According to r2SCAN, ZrMn2BC (space group No. 63) has an interband imaginary permittivity ε″ at 0.5 eV of 71, an interband imaginary permittivity ε″ at 0.75 eV of 54, an interband imaginary permittivity ε″ at 1 eV of 36, an interband imaginary permittivity ε″ at 1.25 eV of 33, an interband imaginary permittivity ε″ at 1.5 eV of 29 and an interband imaginary permittivity ε″ at 2 eV of 25.

According to r2SCAN, Ir4Zn5Ga (space group No. 12) has an interband imaginary permittivity ε″ at 3 eV of 11 and an interband imaginary permittivity ε″ at 5 eV of 7.2.

At the r2SCAN level, MoRhPd2 (space group P4mm) shows an interband imaginary permittivity ε″ at 0.5 eV of 96, an interband imaginary permittivity ε″ at 0.75 eV of 63, an interband imaginary permittivity ε″ at 1 eV of 51, an interband imaginary permittivity ε″ at 1.25 eV of 43, an interband imaginary permittivity ε″ at 1.5 eV of 36 and an interband imaginary permittivity ε″ at 2 eV of 33.

At the r2SCAN level, ErZnIn (space group No. 194) shows an interband imaginary permittivity ε″ at 3 eV of 14 and an interband imaginary permittivity ε″ at 5 eV of 7.6.

According to r2SCAN, Mg2HfRh4Ga (space group P4/mmm) has an interband imaginary permittivity ε″ at 3 eV of 12 and an interband imaginary permittivity ε″ at 5 eV of 9.5.

At the r2SCAN level, BaPt4Zn6 (space group No. 187) shows an interband imaginary permittivity ε″ at 0.5 eV of 120, an interband imaginary permittivity ε″ at 0.75 eV of 74, an interband imaginary permittivity ε″ at 1 eV of 52, an interband imaginary permittivity ε″ at 1.25 eV of 39, an interband imaginary permittivity ε″ at 1.5 eV of 30 and an interband imaginary permittivity ε″ at 2 eV of 18.

According to r2SCAN, YPd5S (space group No. 123) has an interband imaginary permittivity ε″ at 3 eV of 13 and an interband imaginary permittivity ε″ at 5 eV of 9.4.

At the r2SCAN level, antiperovskite Sc3InN shows an interband imaginary permittivity ε″ at 0.5 eV of 0.00, an interband imaginary permittivity ε″ at 0.75 eV of 0.00, an interband imaginary permittivity ε″ at 1 eV of 0.28, an interband imaginary permittivity ε″ at 1.25 eV of 9.5, an interband imaginary permittivity ε″ at 1.5 eV of 18 and an interband imaginary permittivity ε″ at 2 eV of 18.

At the r2SCAN level, Mo3RhB3 (space group No. 63) shows an interband imaginary permittivity ε″ at 3 eV of 18 and an interband imaginary permittivity ε″ at 5 eV of 12.

At the r2SCAN level, CaRh2B2N (space group No. 139) shows an interband imaginary permittivity ε″ at 3 eV of 11 and an interband imaginary permittivity ε″ at 5 eV of 5.7.

At the r2SCAN level, Na4CdTl3 (space group No. 115) shows an interband imaginary permittivity ε″ at 3 eV of 10 and an interband imaginary permittivity ε″ at 5 eV of 2.0.

At the r2SCAN level, Y3Ag2Si4 (space group No. 12) shows an interband imaginary permittivity ε″ at 3 eV of 12 and an interband imaginary permittivity ε″ at 5 eV of 9.3.

At the r2SCAN level, Sc2HfCu4Ge4 (space group Immm) shows an interband imaginary permittivity ε″ at 0.5 eV of 33, an interband imaginary permittivity ε″ at 0.75 eV of 27, an interband imaginary permittivity ε″ at 1 eV of 26, an interband imaginary permittivity ε″ at 1.25 eV of 21, an interband imaginary permittivity ε″ at 1.5 eV of 20 and an interband imaginary permittivity ε″ at 2 eV of 20.

At the r2SCAN level, Ta2Rh3 (space group Fdd2) shows an interband imaginary permittivity ε″ at 0.5 eV of 59, an interband imaginary permittivity ε″ at 0.75 eV of 69, an interband imaginary permittivity ε″ at 1 eV of 53, an interband imaginary permittivity ε″ at 1.25 eV of 42, an interband imaginary permittivity ε″ at 1.5 eV of 40 and an interband imaginary permittivity ε″ at 2 eV of 29.

According to r2SCAN, SrRuAl4 (space group No. 51) has an interband imaginary permittivity ε″ at 0.5 eV of 30, an interband imaginary permittivity ε″ at 0.75 eV of 23, an interband imaginary permittivity ε″ at 1 eV of 15, an interband imaginary permittivity ε″ at 1.25 eV of 13, an interband imaginary permittivity ε″ at 1.5 eV of 13 and an interband imaginary permittivity ε″ at 2 eV of 17.

According to r2SCAN, Sr2Pd3Si2 (space group No. 12) has an interband imaginary permittivity ε″ at 0.5 eV of 32, an interband imaginary permittivity ε″ at 0.75 eV of 38, an interband imaginary permittivity ε″ at 1 eV of 28, an interband imaginary permittivity ε″ at 1.25 eV of 26, an interband imaginary permittivity ε″ at 1.5 eV of 21 and an interband imaginary permittivity ε″ at 2 eV of 10.

According to r2SCAN, Mg5Ag4Sn (space group P4/mmm) has an interband imaginary permittivity ε″ at 3 eV of 5.9 and an interband imaginary permittivity ε″ at 5 eV of 2.2.

According to r2SCAN, Y2ScAuO (space group P4/mmm) has an interband imaginary permittivity ε″ at 3 eV of 7.4 and an interband imaginary permittivity ε″ at 5 eV of 6.2.

According to r2SCAN, IrAgZn2 (space group No. 123) has an interband imaginary permittivity ε″ at 0.5 eV of 23, an interband imaginary permittivity ε″ at 0.75 eV of 17, an interband imaginary permittivity ε″ at 1 eV of 12, an interband imaginary permittivity ε″ at 1.25 eV of 12, an interband imaginary permittivity ε″ at 1.5 eV of 11 and an interband imaginary permittivity ε″ at 2 eV of 10.

At the r2SCAN level, SmPt2Si2 (space group No. 129) shows an interband imaginary permittivity ε″ at 0.5 eV of 44, an interband imaginary permittivity ε″ at 0.75 eV of 27, an interband imaginary permittivity ε″ at 1 eV of 23, an interband imaginary permittivity ε″ at 1.25 eV of 22, an interband imaginary permittivity ε″ at 1.5 eV of 16 and an interband imaginary permittivity ε″ at 2 eV of 9.8.

At the r2SCAN level, La3Ni3Bi4 (space group No. 220) shows an interband imaginary permittivity ε″ at 0.5 eV of 68, an interband imaginary permittivity ε″ at 0.75 eV of 23, an interband imaginary permittivity ε″ at 1 eV of 13, an interband imaginary permittivity ε″ at 1.25 eV of 12, an interband imaginary permittivity ε″ at 1.5 eV of 10 and an interband imaginary permittivity ε″ at 2 eV of 18.

According to r2SCAN, Zr2PdPt (space group No. 38) has an interband imaginary permittivity ε″ at 3 eV of 11 and an interband imaginary permittivity ε″ at 5 eV of 10.

According to r2SCAN, Ca2Ag2Ga (space group No. 71) has an interband imaginary permittivity ε″ at 3 eV of 3.6 and an interband imaginary permittivity ε″ at 5 eV of 4.1.

At the r2SCAN level, Nb5Si3B (space group P63/mcm) shows an interband imaginary permittivity ε″ at 0.5 eV of 73, an interband imaginary permittivity ε″ at 0.75 eV of 65, an interband imaginary permittivity ε″ at 1 eV of 43, an interband imaginary permittivity ε″ at 1.25 eV of 34, an interband imaginary permittivity ε″ at 1.5 eV of 25 and an interband imaginary permittivity ε″ at 2 eV of 22.

At the r2SCAN level, YPtAl3 (space group No. 62) shows an interband imaginary permittivity ε″ at 0.5 eV of 63, an interband imaginary permittivity ε″ at 0.75 eV of 40, an interband imaginary permittivity ε″ at 1 eV of 25, an interband imaginary permittivity ε″ at 1.25 eV of 20, an interband imaginary permittivity ε″ at 1.5 eV of 20 and an interband imaginary permittivity ε″ at 2 eV of 20.

At the r2SCAN level, Sc4MgIr3 (space group R-3m) shows an interband imaginary permittivity ε″ at 0.5 eV of 12, an interband imaginary permittivity ε″ at 0.75 eV of 7.2, an interband imaginary permittivity ε″ at 1 eV of 28, an interband imaginary permittivity ε″ at 1.25 eV of 44, an interband imaginary permittivity ε″ at 1.5 eV of 41 and an interband imaginary permittivity ε″ at 2 eV of 18.

According to r2SCAN+rVV10, Ba4SnTeBr2 (space group No. 10) has an interband imaginary permittivity ε″ at 0.5 eV of 4.2, an interband imaginary permittivity ε″ at 0.75 eV of 4.7, an interband imaginary permittivity ε″ at 1 eV of 5.9, an interband imaginary permittivity ε″ at 1.25 eV of 5.0, an interband imaginary permittivity ε″ at 1.5 eV of 5.3 and an interband imaginary permittivity ε″ at 2 eV of 4.3.

At the r2SCAN level, PdCuZn2 (space group No. 225) shows an interband imaginary permittivity ε″ at 0.5 eV of 8.6, an interband imaginary permittivity ε″ at 0.75 eV of 2.8, an interband imaginary permittivity ε″ at 1 eV of 1.6, an interband imaginary permittivity ε″ at 1.25 eV of 0.95, an interband imaginary permittivity ε″ at 1.5 eV of 0.60 and an interband imaginary permittivity ε″ at 2 eV of 0.49.

At the r2SCAN level, Sc2Pd2Al (space group No. 15) shows an interband imaginary permittivity ε″ at 3 eV of 9.3 and an interband imaginary permittivity ε″ at 5 eV of 8.2.

According to r2SCAN, Cu4Au5Ga2 (space group No. 12) has an interband imaginary permittivity ε″ at 3 eV of 9.6 and an interband imaginary permittivity ε″ at 5 eV of 5.3.

At the r2SCAN level, dhcp La shows an interband imaginary permittivity ε″ at 0.5 eV of 119, an interband imaginary permittivity ε″ at 0.75 eV of 65, an interband imaginary permittivity ε″ at 1 eV of 58, an interband imaginary permittivity ε″ at 1.25 eV of 41, an interband imaginary permittivity ε″ at 1.5 eV of 32 and an interband imaginary permittivity ε″ at 2 eV of 23.

At the r2SCAN level, ScPd2Zn2 (space group No. 12) shows an interband imaginary permittivity ε″ at 3 eV of 9.6 and an interband imaginary permittivity ε″ at 5 eV of 8.1.